Computed values

- Hf4Sn2Tl (Cmmm, No. 65): DFT (PBEsol) mean distance from Sn to its 12 nearest neighbours 3.054 Å